Calculations on the (11-20) surface of Au3Ag3In2 [P3m1] (4.4 Å film) with hybrid DFT (HSE06) (remark: doubtful: it includes the strain energy of another functional's geometry) yield a surface energy of 0.69 J/m2.